Within r2SCAN+rVV10, Mo(CO)6 adsorbate on the clean (110) surface of tantalum (intact molecule, surface coverage 0.81 nm^-2) is found to have a shortest bond from adsorbate Mo to surface Ta of 2.76 Å, a shortest bond from adsorbate C to surface Ta of 2.10 Å, a shortest bond from adsorbate O to surface Ta of 2.23 Å, a largest change in Mo-C bond length on adsorption of 0.279 Å and a largest change in C-O bond length on adsorption of 0.252 Å.